Calculated properties

When the gas-phase reaction Sc(acac)3 → Sc(CH3C(O)CHC(CH2)O)(acac) + Hacac (Hacac: acetylacetone (enol), acac: acetylacetonate) is calculated with RPBE//PBE0-D3(BJ) (remark: not checked against measurements), the heat of reaction, ΔH, at 298 K is 214.4 kJ mol⁻¹.
When the reaction CH2CH(O)CHCH* → CH2CH(O)CHC* + H* on Ir(111) is calculated with harmonic transition-state theory on rev-vdW-DF2 (remark: this method missed its lab check on barriers), the log10(k1/s⁻¹), forward step, T = 200 °C is 12.3, the log10(k1/s⁻¹), forward step, T = 300 °C is 12.4, the log10(k1/s⁻¹), forward step, T = 400 °C is 12.5 and the log10 of the backward rate constant in site⁻¹ s⁻¹ at 300 °C and unit coverages is 8.3.
When the gas-phase ligand exchange Ni(CH2CHCH2)Cp + Al(CH3)2Cl → NiCpCl + Al(CH2CHCH2)(CH3)2 is calculated with ωB97X-D3(BJ), the length of the reacting Ni–C bond in the first reactant is 1.94 Å, the Mayer bond order of the reacting Ni-C bond in the first reactant is 1.96, the Hirshfeld atomic charge on nickel in reactant 1 is 0.10 e, the length of the reacting Al–Cl bond in the second reactant is 2.11 Å, the BO_Mayer(Al–Cl) of the reacting bond in reactant 2 is 1.14 and the Hirshfeld charge on Al in the second reactant is 0.58 e.
When an S atom (in C2H5S; bonded to C, and to 2 Al of the surface) of reacted EtSH (split into C2H5S (on Al) and H (on N)) on bare AlN(10-10) surface (θ = 1.08 nm⁻²) is calculated with HSE06 ΔSCF on r²SCAN+rVV10 geometries (remark: not checked against measurements; other products may be lower), the S 2p3/2 binding energy minus that of S attached to H and C in gaseous CH3CH2SH is -2.20 eV.